First-principles data

compound	space group	case	functional	result
tetragonal Mg2PdSn2	I41/amd, No. 141	(001) slab, t_film = 19.6 Å	PBEsol	E_vac − E_F 3.98 eV
monoclinic PdNiAu2Sn4	P2/m, No. 10	tin-site germanium (6-fold site), 1/16 substitution	r2SCAN	DOS near E_F (about ±0.4 eV) 0.386 states/eV per atom